Simulation summary

When P-3m1 MgCl2(0001) on I-42d CuBSe2(101) is calculated with r2SCAN+rVV10 with HSE06 band edges, the valence band offset (MgCl2 relative to CuBSe2) is -3.82 eV and the conduction band offset (MgCl2 relative to CuBSe2) is 0.835 eV.
When lithium chloride (100) (Fm-3m) grown on indium germanate (010) (C2/m) is calculated with r2SCAN+rVV10 with HSE06 band edges, the valence band offset (LiCl relative to In2Ge2O7) is 0.633 eV and the conduction band offset (LiCl relative to In2Ge2O7) is 4.65 eV.
When magnesium bromide (0001) (P-3m1) grown on cesium dichloroiodide (12-32) (R-3m) is calculated with r2SCAN+rVV10 with HSE06 band edges, the valence band offset (MgBr2 relative to CsICl2) is -1.42 eV and the conduction band offset (MgBr2 relative to CsICl2) is 0.830 eV.
We ran r2SCAN+rVV10 with HSE06 band edges on lithium bromide (100) (Fm-3m) grown on Ca2Ga2O5(110) (Ima2) and found that its valence band offset (LiBr relative to Ca2Ga2O5) is -1.69 eV and its conduction band offset (LiBr relative to Ca2Ga2O5) is 0.437 eV.
When P42/nmc ZrO2(100) on R3m InSe(0001), fit 2 is calculated with r2SCAN+rVV10 with HSE06 band edges, the valence band offset (ZrO2 relative to InSe) is -1.12 eV and the conduction band offset (ZrO2 relative to InSe) is 3.44 eV.
We ran r2SCAN+rVV10 with HSE06 band edges on F-43m ZnTe(110) on Fm-3m Cs2SnCl6(110) and found that its valence band offset (ZnTe relative to Cs2SnCl6) is 2.82 eV and its conduction band offset (ZnTe relative to Cs2SnCl6) is 0.934 eV.
When I-42d ZnGeP2(100) on I-42d CuBSe2(101) is calculated with r2SCAN+rVV10 with HSE06 band edges, the valence band offset (ZnGeP2 relative to CuBSe2) is 0.191 eV and the conduction band offset (ZnGeP2 relative to CuBSe2) is -0.286 eV.
We ran r2SCAN+rVV10 with HSE06 band edges on silica(10-10) (P3221) grown on selenium dioxide (100) (P42/mbc) and found that its valence band offset (SiO2 relative to SeO2) is -2.13 eV and its conduction band offset (SiO2 relative to SeO2) is 0.714 eV.
We ran r2SCAN+rVV10 with HSE06 band edges on rubidium sulfide (110) (Fm-3m) grown on copper tantalum sulfide (110) (P-43m), coincidence cell 2 and found that its valence band offset (Rb2S relative to Cu3TaS4) is 0.362 eV and its conduction band offset (Rb2S relative to Cu3TaS4) is 0.475 eV.
We ran r2SCAN+rVV10 with HSE06 band edges on CaGa4O7(110) (C2/c) grown on RbLaO2(10-14) (R-3m) and found that its valence band offset (CaGa4O7 relative to RbLaO2) is -1.18 eV and its conduction band offset (CaGa4O7 relative to RbLaO2) is -1.44 eV.
When xenon(111) (Fm-3m) grown on SrMg2As2(0001) (P-3m1), coincidence cell 3 is calculated with r2SCAN+rVV10 with HSE06 band edges, the valence band offset (Xe relative to SrMg2As2) is -4.16 eV and the conduction band offset (Xe relative to SrMg2As2) is 0.955 eV.
We ran r2SCAN+rVV10 with HSE06 band edges on barium sulfide (100) (Fm-3m) grown on thallium antimony telluride (10-14) (R-3m) and found that its valence band offset (BaS relative to TlSbTe2) is -2.02 eV and its conduction band offset (BaS relative to TlSbTe2) is 0.934 eV.
We ran r2SCAN+rVV10 with HSE06 band edges on sodium chloride (100) (Fm-3m) grown on ceria(110) (Fm-3m), coincidence cell 2 and found that its valence band offset (NaCl relative to CeO2) is -1.09 eV and its conduction band offset (NaCl relative to CeO2) is 2.12 eV.
When xenon(100) (Fm-3m) grown on Bi12GeO20(100) (I23) is calculated with r2SCAN+rVV10 with HSE06 band edges, the valence band offset (Xe relative to Bi12GeO20) is -1.47 eV and the conduction band offset (Xe relative to Bi12GeO20) is 2.12 eV.
When lanthanum oxide (110) (Ia-3) grown on barium titanate (010) (Amm2) is calculated with r2SCAN+rVV10 with HSE06 band edges, the valence band offset (La2O3 relative to BaTiO3) is 0.304 eV and the conduction band offset (La2O3 relative to BaTiO3) is 1.70 eV.
When barium disilicate (100) (Pnma) grown on zinc sulfide (111)A (F-43m) is calculated with r2SCAN+rVV10 with HSE06 band edges, the valence band offset (BaSi2O5 relative to ZnS) is -1.62 eV and the conduction band offset (BaSi2O5 relative to ZnS) is 1.65 eV.
When Fm-3m CaS(100) on P63/mmc CuScO2(11-20) is calculated with r2SCAN+rVV10 with HSE06 band edges, the valence band offset (CaS relative to CuScO2) is 0.133 eV and the conduction band offset (CaS relative to CuScO2) is -0.124 eV.
When hafnium silicate (101) (I41/amd) grown on cadmium telluride (110) (F-43m) is calculated with r2SCAN+rVV10 with HSE06 band edges, the valence band offset (HfSiO4 relative to CdTe) is -2.35 eV and the conduction band offset (HfSiO4 relative to CdTe) is 3.65 eV.
We ran r2SCAN+rVV10 with HSE06 band edges on silver aluminum selenide (110) (I-42d) grown on lanthanum disilicate (001) (P21/c) and found that its valence band offset (AgAlSe2 relative to La2Si2O7) is 2.67 eV and its conduction band offset (AgAlSe2 relative to La2Si2O7) is -1.97 eV.
We ran r2SCAN+rVV10 with HSE06 band edges on P42/nmc ZrO2(101) on P-3m1 SnS2(0001) and found that its valence band offset (ZrO2 relative to SnS2) is -0.229 eV and its conduction band offset (ZrO2 relative to SnS2) is 3.18 eV.
We ran r2SCAN+rVV10 with HSE06 band edges on Sr3GeO(100) (Pnma) grown on lanthanum oxyfluoride (100) (P4/nmm) and found that its valence band offset (Sr3GeO relative to LaOF) is 4.80 eV and its conduction band offset (Sr3GeO relative to LaOF) is -0.937 eV.
We ran r2SCAN+rVV10 with HSE06 band edges on F-43m InAs(110) on P63/m Ba4Ta2O9(10-10) and found that its valence band offset (InAs relative to Ba4Ta2O9) is 1.72 eV and its conduction band offset (InAs relative to Ba4Ta2O9) is -3.58 eV.
We ran r2SCAN+rVV10 with HSE06 band edges on calcium sulfide (100) (Fm-3m) grown on magnesium oxide (100) (Fm-3m) and found that its valence band offset (CaS relative to MgO) is 1.18 eV and its conduction band offset (CaS relative to MgO) is -2.11 eV.
When cadmium sulfide (10-10) (P63mc) grown on magnesium silicon arsenide (110) (I-42d) is calculated with r2SCAN+rVV10 with HSE06 band edges, the valence band offset (CdS relative to MgSiAs2) is -0.896 eV and the conduction band offset (CdS relative to MgSiAs2) is -0.461 eV.
We ran r2SCAN+rVV10 with HSE06 band edges on praseodymium oxyiodide (001) (P4/nmm) grown on PZT 50/50 (110) (I4mm) [perovskite (100)] (remark: 4f levels left out) and found that its valence band offset (PrOI relative to Pb2ZrTiO6) is -1.56 eV.
When R-3m KNdS2(10-14) on Imma Zn2SnO4(001) [spinel (100)] is calculated with r2SCAN+rVV10 with HSE06 band edges (remark: 4f levels left out), the valence band offset (KNdS2 relative to Zn2SnO4) is 1.53 eV and the conduction band offset (KNdS2 relative to Zn2SnO4) is 1.79 eV.
When sodium fluoride (100) (Fm-3m) grown on RbYS2(11-20) (R-3m) is calculated with r2SCAN+rVV10 with HSE06 band edges, the valence band offset (NaF relative to RbYS2) is -4.32 eV and the conduction band offset (NaF relative to RbYS2) is 1.30 eV.
We ran r2SCAN+rVV10 with HSE06 band edges on hafnium triselenide (001) (P21/m) grown on AlGaN2(100) (Pmc21) [wurtzite (11-20)] and found that its valence band offset (HfSe3 relative to AlGaN2) is 0.274 eV and its conduction band offset (HfSe3 relative to AlGaN2) is -3.29 eV.
When tungsten diselenide (0001) (P63/mmc) grown on beryllium sulfide (111)B (F-43m) is calculated with r2SCAN+rVV10 with HSE06 band edges, the valence band offset (WSe2 relative to BeS) is 0.654 eV and the conduction band offset (WSe2 relative to BeS) is -2.01 eV.
When rubidium fluoride (100) (Fm-3m) grown on Bi2GeO5(100) (Cmc21) is calculated with r2SCAN+rVV10 with HSE06 band edges, the valence band offset (RbF relative to Bi2GeO5) is -1.83 eV and the conduction band offset (RbF relative to Bi2GeO5) is 2.38 eV.
When aluminum nitride (10-10) (P63mc) grown on dicalcium stannide (001) (Pnma), coincidence cell 3 is calculated with r2SCAN+rVV10 with HSE06 band edges, the valence band offset (AlN relative to Ca2Sn) is -3.92 eV and the conduction band offset (AlN relative to Ca2Sn) is 1.35 eV.
When strontium fluoride (111) (Fm-3m) grown on KLaO2(0001) (R-3m) is calculated with r2SCAN+rVV10 with HSE06 band edges, the valence band offset (SrF2 relative to KLaO2) is -6.17 eV and the conduction band offset (SrF2 relative to KLaO2) is -2.23 eV.